wurtzite cadmium(II) sulfide (P6_3mc), point defect Sb_Cd; DD-RSH-CAM + a hydrogenic model with r2SCAN's band mass; E(+1/0) - E_VBM: 2.78 eV; E_CBM - E(+1/0): 0.03 eV
indium gallium zinc oxide (P2/m), Li_Zn-H_i pair, ordered cation arrangement, most stable geometry at each charge q; DD-r2SCAN (remark: not checked against measurements); E(+1/0) - E_VBM: 0.73 eV; pressure coefficient of the (+1/0) transition level relative to the valence band maximum: -22 meV/GPa; pressure derivative of the (+1/0) level depth below the conduction-band minimum: 45 meV/GPa
wurtzite aluminium nitride (P6_3mc), point defect Mo_Al; DD-RSH-CAM (remark: less sure for a partly filled d or f shell); E(0/−1) - E_VBM: 4.86 eV; E_CBM - E(0/−1): 1.53 eV; E(−1/−2) - E_VBM: 5.69 eV; E_CBM - E(−1/−2): 0.71 eV
diamond cubic elemental silicon (Fd-3m), Au_Si-In_Si pair, μ_tot(q = -1) = 1 μB, μ_tot(q = -2) = 0 μB; DD-r2SCAN; E(−1/−2) - E_VBM: 1.09 eV; E_CBM - E(−1/−2): 0.06 eV
β-trisilicon tetranitride, point defect Pt_Si; DD-RSH-CAM (remark: spin-orbit coupling matters here, and is left out; less sure for a partly filled d or f shell; a charge may not be stable; the carriers may be the host's own); E(+2/+1) - E_VBM: 0.28 eV; E_CBM - E(+2/+1): 6.60 eV
vanadium on W's site beside an adatom of H in free-standing monolayer 2H-WSe2; DFT-HSE06 (remark: the same atoms are lower as another defect; such values missed their lab check); E(0/−1) - E_VBM: 1.37 eV; E_CBM - E(0/−1): 0.71 eV; (0/-1) charge transition level relative to the vacuum level: -4.11 eV
wurtzite zinc monoxide, Va_O-Va_O pair, μ_tot(q = +1) = 1 μB, μ_tot(q = 0) = 0 μB; DFT-r2SCAN (remark: one charge is never the lowest (negative U); the pair isn't bound at some charges; this method missed its lab check); E(+1/0) - E_VBM: 0.59 eV; E_CBM - E(+1/0): 0.67 eV
wurtzite GaN (P63mc), Br on N's site; r2SCAN with HSE06 band edges + a hydrogenic model with r2SCAN's band mass (remark: the host's gap may be too narrow); E(+2/+1) - E_VBM: 3.10 eV; E_CBM - E(+2/+1): 0.11 eV; E(+1/0) - E_VBM: 3.19 eV; E_CBM - E(+1/0): 0.03 eV
zinc-blende SiGe (F-43m), vacancy of Si, an ordered alloy, net spin 2 μB at charge -2 and 1 μB at charge -3; DFT-r2SCAN (remark: the spin is unsure; one charge would lose its carrier to a band; this method missed its lab check); E(−2/−3) - E_VBM: 0.89 eV; E_CBM - E(−2/−3): -0.12 eV
wurtzite CdSe (P63mc), In on Cd's site; r2SCAN+rVV10 with HSE06 band edges + a hydrogenic model with r2SCAN's band mass (remark: spin-orbit coupling matters here, and is left out; this method missed its lab check); E(+1/0) - E_VBM: 1.57 eV; E_CBM - E(+1/0): 0.02 eV
zinc-blende aluminium arsenide (F-43m), point defect Cl_i; DD-RSH-CAM (remark: a lower state may be missing; this method missed its lab check); E(+1/−1) - E_VBM: 1.18 eV; E_CBM - E(+1/−1): 1.05 eV
zinc-blende gallium monoarsenide, point defect Hf_Ga, μ_tot(q = +1) = 0 μB, μ_tot(q = 0) = 1 μB; DFT-HSE06; E(+1/0) - E_VBM: 1.28 eV; E_CBM - E(+1/0): 0.06 eV
zinc-blende indium monoarsenide (F-43m), point defect Zr_In; r2SCAN+rVV10 with HSE06 band edges + a hydrogenic model with r2SCAN's band mass (remark: spin-orbit coupling matters here, and is left out; less sure for a partly filled d or f shell; this method missed its lab check); E(+1/0) - E_VBM: 0.42 eV; E_CBM - E(+1/0): 0.00 eV
antimony ad-atom on a single freestanding sheet of 2H-phase WS2; r2SCAN+rVV10 with spin–orbit coupling (remark: such values missed their lab check); E(+1/0) - E_VBM: 0.20 eV; E_CBM - E(+1/0): 1.51 eV; (+1/0) charge transition level relative to the vacuum level: -5.52 eV; E(0/−1) - E_VBM: 1.93 eV; E_CBM - E(0/−1): -0.22 eV; (0/-1) charge transition level relative to the vacuum level: -3.79 eV
3C-gallium monophosphide, point defect As_i; DFT-HSE06 (remark: a lower state may be missing; a charge may not be stable; the guest may have taken a host atom's site; this method missed its lab check); E(+3/+1) - E_VBM: 0.10 eV; E_CBM - E(+3/+1): 2.16 eV
single N-for-O substitution in an amorphous oxide with cation composition In:Ga:Zn = 2:3:1, O site originally coordinated by two Ga at 1.85 and 2.02 Å and one In at 2.09 Å; DFT-HSE06 (remark: a learned potential made the glass; not checked against measurements, and a related check on crystals missed; one site in one model; includes a lasting rearrangement of the glass); E(+1/−1) - E_VBM: 2.09 eV
Y on N's site in free-standing monolayer h-BN; DFT-HSE06 (remark: the electrons may not be bound; the same atoms are lower as another defect; such values missed their lab check); E(0/−1) - E_VBM: 4.59 eV; (0/-1) charge transition level relative to the vacuum level: -1.98 eV
m-hafnium dioxide, point defect W_i; DFT-HSE06 (remark: a lower state may be missing; spin-orbit coupling matters here, and is left out; less sure for a partly filled d or f shell; the host's gap may be too narrow; this method missed its lab check); E(+2/+1) - E_VBM: 3.85 eV; E_CBM - E(+2/+1): 1.83 eV; E(+1/0) - E_VBM: 4.44 eV; E_CBM - E(+1/0): 1.24 eV
diamond-cubic germanium, point defect Mn_i, μ_tot(q = +2) = 5 μB, μ_tot(q = +1) = 4 μB; DFT-HSE06; E(+2/+1) - E_VBM: 0.47 eV; E_CBM - E(+2/+1): 0.32 eV
Ni_int inside the layer in free-standing GaSe monolayer; dielectric-dependent range-separated hybrid r2SCAN (remark: the defect holds the carrier little better than the perfect sheet does; such values missed their lab check); E(−1/−2) - E_VBM: 3.80 eV; E_CBM - E(−1/−2): -0.07 eV; (-1/-2) charge transition level relative to the vacuum level: -2.99 eV
tetraboron carbide (Cm), point defect Sn_C, substitutional site 2a, coordination number 6 with B ligands, mean bond length at the site 1.74 Å; r2SCAN with HSE06 band edges (remark: a charge may not be stable; the host's gap may be too narrow); E(0/−2) - E_VBM: 3.60 eV; E_CBM - E(0/−2): 0.20 eV
substitutional N on the O site in amorphous In-Zn-O (In:Zn = 1:2), at the oxygen site whose three bonds to zinc measured 1.86, 1.90 and 1.90 Å before defect formation; DFT-r2SCAN (remark: a learned potential made the glass; not checked against measurements, and a related check on crystals missed; one site in one model); E(+1/−1) - E_VBM: 0.88 eV
4H-carborundum, Ti_Si-Va_C pair, hk pair with h on the C sublattice and k on the Si sublattice, net magnetic moment 1 μB when the charge is -1 and 0 μB when it is -2; DFT-r2SCAN (remark: this method missed its lab check); E(−1/−2) - E_VBM: 2.10 eV; E_CBM - E(−1/−2): 0.51 eV
wurtzite beryllium monoxide, point defect Va_Be, energetically preferred configuration in each charge state; DFT-HSE06 (remark: not checked against measurements); E(0/−1) - E_VBM: 1.80 eV; pressure coefficient of the (0/-1) transition level relative to the valence band maximum: 5 meV/GPa; pressure derivative of the (0/-1) level depth below the conduction-band minimum: 45 meV/GPa
GaAl7N8 (Cm), interstitial Ni, an ordered alloy; DFT-HSE06 (remark: a lower state may be missing; less sure for a partly filled d or f shell; a charge may not be stable; the host's gap may be too narrow; this method missed its lab check); E(0/−2) - E_VBM: 5.06 eV; E_CBM - E(0/−2): 0.16 eV
vacant Ga site in freestanding monolayer GaS; rev-vdW-DF2 (remark: its spin or shape changed in this method; such values missed their lab check); E(−1/−2) - E_VBM: 2.94 eV; E_CBM - E(−1/−2): -0.51 eV; (-1/-2) charge transition level relative to the vacuum level: -3.50 eV
Cr on Zr's site in free-standing monolayer 1T-ZrS2; rev-vdW-DF2 (remark: depends on the cell's size; one charge is never the lowest in HSE06 (negative U); such values missed their lab check); E(+1/0) - E_VBM: -0.28 eV; E_CBM - E(+1/0): 1.42 eV; (+1/0) charge transition level relative to the vacuum level: -6.88 eV
interstitial Ti inside the layer in free-standing monolayer 2H-MoSe2; r2SCAN+rVV10 (remark: the same atoms are lower as another defect; such values missed their lab check); E(+1/0) - E_VBM: 0.06 eV; E_CBM - E(+1/0): 1.51 eV; (+1/0) charge transition level relative to the vacuum level: -5.52 eV; E(0/−1) - E_VBM: 1.56 eV; E_CBM - E(0/−1): 0.01 eV; (0/-1) charge transition level relative to the vacuum level: -4.02 eV
monoclinic ZrO2 (P21/c), Al on Zr's site next to interstitial H, in its lowest form at each charge; DFT-r2SCAN (remark: not checked against measurements); E(0/−2) - E_VBM: 3.56 eV; pressure coefficient of the (0/-2) transition level relative to the valence band maximum: 8 meV/GPa; pressure derivative of the (0/-2) level depth below the conduction-band minimum: -8 meV/GPa
A-lanthanum(III) oxide, point defect Zn_La, μ_tot(q = -1) = 0 μB, μ_tot(q = -2) = 1 μB; HISS (remark: one charge is never the lowest (negative U); the host itself traps this carrier about as well; this method missed its lab check); E(−1/−2) - E_VBM: 5.62 eV; E_CBM - E(−1/−2): 0.27 eV
cristobalite-like germanium(IV) selenide (I-42d), point defect F_Se; r2SCAN+rVV10 with HSE06 band edges + a polaron self-interaction correction (remark: may be too deep; a charge may not be stable; this method missed its lab check); E(0/−1) - E_VBM: 1.21 eV; E_CBM - E(0/−1): 1.16 eV
magnesium monoxide (Fm-3m), point defect Cr_Mg, energetically preferred configuration in each charge state; DFT-r2SCAN (remark: not checked against measurements); E(+1/0) - E_VBM: 4.05 eV; pressure coefficient of the (+1/0) transition level relative to the valence band maximum: 23 meV/GPa; pressure derivative of the (+1/0) level depth below the conduction-band minimum: 38 meV/GPa